{"formula": "Mg7ZnO8", "sg": "P2/m, monoclinic", "case": "-1.5% (010) biaxial strain", "xc": "DFT (PBE)", "longest O–X distance (X = first-shell neighbor) [Å]": 2.154, "out-of-plane strain ε_⊥ for the (010) orientation [%]": 0.734}